First-principles data

DFT-r2SCAN predicts that U<sub>2</sub>N<sub>2</sub>Te [I4/mmm, tetragonal] (under +5.4% shear between [100] and [001]) has a density of states N(E) averaged over approximately E<sub>F</sub> ± 0.2 eV of 0.504 states/eV per atom, a degree of spin polarisation around E<sub>F</sub> of 100 % and a maximum site-projected spin moment of 1.971 Bohr magnetons.

DFT-PBEsol predicts that ScBiO<sub>2</sub> [R-3m, rhombohedral] (with the lattice vectors of LuBiO<sub>2</sub>) has a density of states N(E) averaged over approximately E<sub>F</sub> ± 0.2 eV of 0.126 states/eV per atom.

rev-vdW-DF2 predicts that NbSnS<sub>2</sub>Se<sub>2</sub> [P-3m1, trigonal] ((0001) in-plane biaxial strain of +1%, no out-of-plane cell relaxation) has a density of states N(E) averaged over approximately E<sub>F</sub> ± 0.2 eV of 0.394 states/eV per atom, an energy difference ΔE with respect to the unstrained lattice of 2.032 meV per atom and an average in-plane normal stress (+ tensile, − compressive) of 1.574 GPa.

DFT-PBEsol gives YFeGa [P4/nmm, tetragonal] (-2% isotropic strain within the (110) plane) a density of states N(E) averaged over approximately E<sub>F</sub> ± 0.2 eV of 0.786 states/eV per atom, an energy difference ΔE with respect to the unstrained lattice of 9.448 meV per atom and an average in-plane normal stress (+ tensile, − compressive) of -4.146 GPa.

DFT-r2SCAN predicts that Pb5Ge4Sn [Imm2] has a density of states N(E) averaged over approximately E<sub>F</sub> ± 0.2 eV of 0.183 states/eV per atom.

PBEsol+SOC gives CoGe [P6/mmm, hexagonal] a density of states N(E) averaged over approximately E<sub>F</sub> ± 0.2 eV of 0.465 states/eV per atom.

DFT-PBEsol gives RuNiCu3Al5 [P4mm] a density of states N(E) averaged over approximately E<sub>F</sub> ± 0.2 eV of 0.226 states/eV per atom, a C<sub>12</sub> of 130.4 GPa, a C<sub>13</sub> of 116.7 GPa and a C<sub>44</sub> of 109.8 GPa.

r²SCAN-L predicts that Ti2Cu2GeSiSb2 [P-4m2] (on the lattice of Zr2Cu2GeSiSb2) has a density of states N(E) averaged over approximately E<sub>F</sub> ± 0.2 eV of 0.330 states/eV per atom.

DFT-PBEsol predicts that Hf<sub>2</sub>TlC MAX phase (under uniaxial strain of +3% in the [0001] direction) has a density of states N(E) averaged over approximately E<sub>F</sub> ± 0.2 eV of 0.242 states/eV per atom, an energy difference ΔE with respect to the unstrained lattice of 9.652 meV per atom and an axial stress under uniaxial loading (tensile positive) of 6.332 GPa.

DFT-PBEsol gives orthorhombic MoWAl2Co4 intermetallic [Amm2, #38] (keeping the MoWIr2Co4 lattice) a density of states N(E) averaged over approximately E<sub>F</sub> ± 0.2 eV of 0.784 states/eV per atom, a degree of spin polarisation around E<sub>F</sub> of 0.20 % and a maximum site-projected spin moment of 0.353 Bohr magnetons.

vdW-DF3-opt1 gives TiSnPtSe<sub>6</sub> [P3m1, trigonal] a density of states N(E) averaged over approximately E<sub>F</sub> ± 0.2 eV of 0.210 states/eV per atom.

DFT (LDA) predicts that Ti<sub>4</sub>CuAl [P4/mmm, tetragonal] has a density of states N(E) averaged over approximately E<sub>F</sub> ± 0.2 eV of 0.914 states/eV per atom.

DFT-PBEsol gives MgZrZn [P4/nmm] (on the lattice of MgZrAg) a density of states N(E) averaged over approximately E<sub>F</sub> ± 0.2 eV of 0.693 states/eV per atom, a modulus of rigidity (Hill average) of 27.29 GPa, a VRH-averaged elastic modulus E of 69.64 GPa, a C<sub>11</sub> of 75.93 GPa, a C<sub>12</sub> of 23.66 GPa and a C<sub>13</sub> of 52.59 GPa.

r²SCAN-L gives Cu<sub>7</sub>Tl [Fm-3m, cubic] a density of states N(E) averaged over approximately E<sub>F</sub> ± 0.2 eV of 0.245 states/eV per atom.

revTPSS predicts that FePdAs [P4/nmm, tetragonal] (with the lattice vectors of FePdP) has a density of states N(E) averaged over approximately E<sub>F</sub> ± 0.2 eV of 0.676 states/eV per atom, a degree of spin polarisation around E<sub>F</sub> of -74.24 % and a maximum site-projected spin moment of 1.106 Bohr magnetons.

DFT-PBEsol gives LaCu3As2 [P-3m1] (on the lattice of LaCu3P2) a density of states N(E) averaged over approximately E<sub>F</sub> ± 0.2 eV of 0.104 states/eV per atom.

HISS predicts that WMo<sub>2</sub>Te<sub>6</sub> [C2/m, monoclinic] (+1.2% isotropic strain within the (001) plane) (remark: doubtful: the average over energy may be far from the value at the Fermi level itself, and can even change the other way) has a density of states N(E) averaged over approximately E<sub>F</sub> ± 0.2 eV of 0.463 states/eV per atom.

r²SCAN-L predicts that Ta<sub>4</sub>Nb<sub>3</sub>W [P4/mmm, tetragonal] (+1.6% strain along [100], no Poisson relaxation) has a density of states N(E) averaged over approximately E<sub>F</sub> ± 0.2 eV of 1.321 states/eV per atom.

DFT-PBEsol gives Ru3Co2 [I4/mmm] (+2.4% uniaxial strain along [001], other dimensions held) a density of states N(E) averaged over approximately E<sub>F</sub> ± 0.2 eV of 1.344 states/eV per atom, a degree of spin polarisation around E<sub>F</sub> of -7.25 %, a maximum site-projected spin moment of 1.266 Bohr magnetons, a magnetocrystalline anisotropy energy (positive for an easy axis) of -0.018 meV per atom, a magnetocrystalline anisotropy energy density (positive for an easy axis) of -0.227 MJ/m³ and an atomic orbital magnetic moment (most magnetic element) of 0.055 Bohr magnetons.

PBEsol+SOC gives Ni<sub>4</sub>Rh [I4/m, tetragonal] a density of states N(E) averaged over approximately E<sub>F</sub> ± 0.2 eV of 1.439 states/eV per atom, a maximum site-projected spin moment of 0.739 Bohr magnetons and a largest orbital moment magnitude on any atom of 0.049 Bohr magnetons.

BEEF-vdW predicts that Fe<sub>7</sub>Ni<sub>2</sub> [P-3m1, trigonal] (+1.2% isotropic strain within the (0001) plane) has a density of states N(E) averaged over approximately E<sub>F</sub> ± 0.2 eV of 1.066 states/eV per atom, a degree of spin polarisation around E<sub>F</sub> of -72.34 % and a maximum site-projected spin moment of 2.661 Bohr magnetons.

BEEF-vdW gives Sb<sub>2</sub>Se<sub>5</sub> [C2/m, monoclinic] a density of states N(E) averaged over approximately E<sub>F</sub> ± 0.2 eV of 0.056 states/eV per atom.

DFT-PBEsol predicts that Mo<sub>3</sub>Rh [Pm-3n, cubic] has a density of states N(E) averaged over approximately E<sub>F</sub> ± 0.2 eV of 1.249 states/eV per atom.

optB88-vdW predicts that AuGaSeTe [P-6m2, hexagonal] (with the lattice vectors of InGaSeTe) has a density of states N(E) averaged over approximately E<sub>F</sub> ± 0.2 eV of 0.416 states/eV per atom.